- K2YBiS4 (space group P2/m): LDA (remark: doubtful) hole eff. mass (directional harmonic avg.) 0.738 m0
- InGa3Sb3As (space group Pmm2): r2SCAN lattice parameter a 4.328 Å, lattice parameter b 8.701 Å, cell length c 6.102 Å, volumetric mass density 5.523 g/cc, nearest-neighbor distance averaged over all atoms 2.601 Å, shortest As–neighbor distance in the first coordination shell 2.500 Å
- GdLaN2 (space group R-3m): PBEsol magnetization M 1.75 μ_B/atom
- tantalum niobium carbide Ta5NbC3 (space group No. 156): r²SCAN+D3(BJ)-ATM calculated band gap E_g 0.00 eV
- Sn2Hf2Se5S3 (space group No. 8): r²SCAN+D3(BJ) cell volume per atom 24.9 A^3/atom
- Mg7Se3Te4 (space group R3m): HSE06 calculated band gap E_g 2.60 eV
- Hg3PbSe4 (space group P-43m): PET-OMAD-S (machine-learned potential) E_form -0.20 eV atom⁻¹
- Cu3Au-type Cu3Pt, +3% [110] uniaxial strain, lateral dimensions fixed: PET-OMAD-S (machine-learned potential) min. optical phonon freq. at Γ (imag. as negative) 120.7 1/cm
- lead(IV) sulfide (space group No. 205): r2SCAN cell volume per atom 27.7 A^3/atom
- intermetallic CaTiPt2Al (space group No. 119): LDA density of states within about 0.2 eV of the Fermi energy 0.900 states/eV per atom
- Ge3SeTe2 (space group P3m1): GLLB-SC effective mass of electrons 0.28 m0
- Ga2Na2SeTe3 (space group No. 5): r²SCAN+D3(BJ)+SOC E_form -0.77 eV atom⁻¹